DFT results

At the MACE-MPA-0 (machine-learned potential) level, YRu3AlSn (#194) shows a formation energy of -0.25 eV per atom.